wurtzite CdSe [#186], Bi replacing Se (Bi_Se); DD-RSH-CAM; closest bismuth–cadmium distance, charge state 0 2.80 Å; Bi displacement from the ideal lattice site, charge state 0 0.07 Å; closest bismuth–cadmium distance, charge state -1 2.75 Å; Bi displacement from the ideal lattice site, charge state -1 0.02 Å